r2SCAN+rVV10 gives wz-Ga₀.₇₅Sc₀.₂₅N with a cation-site Gd concentration of 8.33% (stress-free, one quasi-random Ga32Sc12Gd4N48 cell) (remark: not checked against measurements) a thickness-extensional coupling factor squared, k_t² of 11.0 %. r2SCAN with semicore states gives a Zn atom (bonded to 4 O at 1.89 to 2.14 Å) in a-In–Ga–Zn–O with cation ratio In:Ga:Zn = 4:2:3 (defect-free, quenched sample 1) (remark: such values missed their lab check; a learned potential made the glass) a ⁶⁷Zn NMR quadrupolar coupling parameter C_Q of 30.2 MHz.